Task: estimate the MS0 result for CrCu3 [Pmmn] (+2% (001) biaxial strain).
Answer: D(E) averaged from about 0.2 eV below to about 0.2 eV above E_F 0.439 states/eV per atom and largest atomic spin magnetic moment 3.548 Bohr magnetons